Calculated properties

compound & space group & case & functional & remark & surface energy σ [J/m2] \\
\hline
WOI2Br & P42/mnm & (210) surface & r2SCAN meta-GGA & - & 0.05 \\
Sc5Ga3 & C2/m & (10-1) surface & r2SCAN meta-GGA & - & 1.37 \\
Sc2NiGa8 & P4/mmm & (101) surface, no spin & r2SCAN meta-GGA & - & 1.14 \\
monoclinic AsIO$_{5}$ (20-1) & C2/c & - & r2SCAN meta-GGA & - & 0.13 \\
tetragonal AgCd$_{2}$AlSe$_{4}$ (101) & I-42m & - & r2SCAN meta-GGA & may be polar & 0.55 \\
trigonal In$_{2}$MoO$_{6}$ (10-10) & P321 & - & r²SCAN+rVV10 & - & 1.34 \\
Hg4ZnSe5 & R3m & (11-26) surface & r2SCAN meta-GGA & - & 0.27 \\
Li2Ca2Cu15 & R-3m & (10-11) surface & r2SCAN meta-GGA & - & 1.31 \\
hexagonal CdS (11-21) & P6$_{3}$mc & - & r2SCAN meta-GGA & - & 0.53 \\
Ru3Si7 & Im-3m & (110) surface & DFT (PBEsol) & - & 1.71 \\
orthorhombic MnSn$_{2}$O$_{6}$ (010) & Pbcn & - & r²SCAN+U & - & 1.67 \\
orthorhombic Zr$_{3}$SnC (150) & Cmcm & - & r2SCAN meta-GGA & - & 1.78 \\
hexagonal ScNbGaC (20-21) & P-6m2 & - & r2SCAN meta-GGA & - & 1.81 \\
tetragonal Li$_{2}$HgTl (114) & P4/mmm & - & r²SCAN+rVV10 & - & 0.73 \\
orthorhombic BaZnGeSe$_{4}$ (100) & Ama2 & - & r2SCAN meta-GGA & - & 0.43 \\
Mo5B3 & I4/mcm & (105) surface & r2SCAN meta-GGA & - & 3.33 \\
hexagonal Hf$_{9}$W$_{4}$Se (21-30) & P6$_{3}$/mmc & - & r2SCAN meta-GGA & - & 1.92 \\
CuPt-ordered Ga$_{0.5}$Al$_{0.5}$As (11-20) & - & - & r²SCAN+rVV10 & - & 0.92 \\
AgBi3 & R-3m & (10-14) surface & r²SCAN+rVV10 & - & 0.48 \\
monoclinic Fe$_{3}$Co$_{7}$ (31-2) & C2/m & - & r²SCAN+rVV10 & - & 2.85 \\
triclinic Na$_{4}$SnO$_{4}$ (011) & P-1 & - & r2SCAN meta-GGA & - & 0.52 \\
SrCa2Lu6O12 & P-6 & (10-10) surface & r2SCAN meta-GGA & - & 1.07 \\
ZnAl2GeN4 & Pmn21 & (120) surface & r2SCAN meta-GGA & - & 2.12 \\
tetragonal Ca$_{4}$ZnO$_{5}$ (001) & I4/m & - & r2SCAN meta-GGA & - & 0.73 \\